Task: estimate the r²SCAN+rVV10 result for Ba8P5Br (I-4) (temperature: 600).
Answer: max. principal κL (600 K, BTE, r2SCAN) 0.71 W/(m K), r2SCAN-BTE orientationally averaged lattice thermal conductivity at 600 K in the isotopically pure limit 0.69 W/(m K), r2SCAN BTE 4ph share of heat-carrying phonon scattering at T = 600 K 14.6 %, phonon mean free path at 50% cumulative lattice thermal conductivity at 600 K (BTE, r2SCAN) 11.9 nm, κL along a at 600 K (BTE, r2SCAN) 0.69 W/(m K) and lattice thermal cond. κ_latt ∥ b (T = 600 K, r2SCAN, Boltzmann eq.) 0.69 W/(m K)